{"formula": "GeOS4V3", "sg": "P-1, No. 2", "xc": "r2SCAN+rVV10", "remark": "the magnetic order is undecided", "maximum local magnetic moment [μ_B]": 1.99, "magnetization [T]": 0.21, "magnitude of the spin polarization at the Fermi level [%]": 95, "E(lowest non-FM order) − E(FM) [meV per magnetic atom]": -30}
{"formula": "BCoPd5Si", "sg": "Pmc2_1, No. 26", "xc": "r2SCAN", "volume [Å³ per atom]": 13.2}
{"formula": "Ca3InP4Ru", "sg": "Cmc2_1, No. 36", "xc": "r2SCAN", "E_form [eV per atom]": -1.05}
{"formula": "Bi3Ir3O14RhZr", "sg": "R-3m, No. 166", "xc": "PBEsol", "volume [Å³ per atom]": 12.0}
{"formula": "HfRu2Se6", "sg": "Pm", "xc": "r2SCAN+rVV10", "E_form [eV per atom]": -0.83}
{"formula": "SbSr2(110) surface", "sg": "I4/mmm, No. 139", "xc": "r2SCAN+rVV10", "work function φ [eV]": 2.00}
{"formula": "InLi4O2", "sg": "P3m1, No. 156", "xc": "r2SCAN", "volume [Å³ per atom]": 11.1}
{"formula": "Mn4Nb4P4Ta(110) surface", "sg": "I4/m, No. 87", "xc": "r2SCAN", "surface energy γ [J m⁻²]": 1.89}
{"formula": "Ba3Bi4Zn3", "sg": "C2/c, No. 15", "xc": "r2SCAN", "magnetic moment per atom [μB per atom]": 0.00}
{"formula": "As2CuO2Y3", "sg": "P6_3mc, No. 186", "xc": "r2SCAN+rVV10", "volume [Å³ per atom]": 18.0}
{"formula": "CaGd4I20Ru4Y11", "sg": "P1, No. 1", "xc": "r2SCAN", "remark": "the magnetic order is undecided", "maximum local magnetic moment [μ_B]": 7.05, "magnetization [T]": 0.12, "E(lowest non-FM order) − E(FM) [meV per magnetic atom]": -5.4}
{"formula": "ferric titanate", "sg": "Cc, No. 9", "xc": "HSE06", "mean altermagnetic spin-splitting energy calculated with the HSE06 hybrid functional [eV]": 0.062}
{"formula": "Cu2Se3", "sg": "C2/m, No. 12", "xc": "r2SCAN+rVV10", "calculated band gap [eV]": 0.00}
{"formula": "CoCs2O3", "sg": "Cmce, No. 64", "xc": "r2SCAN", "magnetic moment per atom [μB per atom]": 0.00}
{"formula": "hafnium nitride", "sg": "R-3m, No. 166", "xc": "PBEsol", "E_form [eV per atom]": -1.87, "measured": "HfN (cubic, Fm-3m): formation enthalpy -88.24 kcal/mol"}
{"formula": "Ba3Ge5Na", "sg": "Fdd2, No. 43", "xc": "HSE06", "volume [Å³ per atom]": 28.8}